TiMg8Si3Se16 in Pm by MACE-MPA-0+D3(BJ) (machine-learned potential) => volume 23.0 Å³ per atom
Au2N2C2SO in Pm by r2SCAN+D3(BJ) => volume 17.4 Å³ per atom
CoCu in Pm-3m by mBEEF (remark: doubtful: the cell isn't fully relaxed) => volume 11.1 Å³ per atom
NbTi2CrN4 in R3m by PBEsol => volume 9.4 Å³ per atom
Y2AsSb in P4/mmm by MS-B86bl => volume 27.4 Å³ per atom
Hg3Zn2S5 in I-4m2, -0.5% uniaxial strain along [001] by r²SCAN => volume 23.3 Å³ per atom
Zn4Mg6Sr in P-6m2 by HSE06 => volume 21.8 Å³ per atom
Au2Pd9Cr in I4/mmm by PBEsol => volume 14.8 Å³ per atom
MgCd3Se4 in R3m by PBEsol => volume 27.7 Å³ per atom
Ga3BP2Sb2 in Cm by r²SCAN => volume 21.8 Å³ per atom
Sn2MnTe2F2 in P-4m2 by PBEsol => volume 22.4 Å³ per atom
NiCo2Ti3Si3 in P3m1 by MACE-MPA-0 (machine-learned potential) => volume 14.5 Å³ per atom